Compound  Symmetry  Functional  Result
YbTl3  Pm-3m  r2SCAN  magnetization M 0.00 Bohr magnetons per atom
Ti3Ru4Si  Im-3m  r2SCAN  shear elastic modulus 132 GPa; elastic modulus (E) 336 GPa
orthorhombic YCoSi₂  Cmcm  r2SCAN  minimum Grüneisen parameter of zone-center modes above 50 cm⁻¹ 1.15; mode Grüneisen parameter γi for the highest zone-centre optical mode 1.83; frequency shift per unit pressure of the highest Gamma-point phonon 5.89 cm⁻¹ per GPa; highest Γ-point phonon frequency without LO–TO splitting 418 1/cm; pressure derivative of the highest Raman-active phonon frequency 5.89 cm⁻¹ per GPa; bulk modulus K under hydrostatic loading 130 GPa
LiNbO3-type magnesium metastannate  -  r2SCAN+rVV10  magnetization M 0.00 Bohr magnetons per atom